| Formula | Functional | ΔE‡(O2 dissociation) [eV] | Dissociative chemisorption energy ΔE_diss of O2 [eV] |
|---|---|---|---|
| O2 on strained Re(0001) (ε = -4.8%) with 3/4 ML O* | PET-MAD (a learned potential) | 0.00 | -6.97 |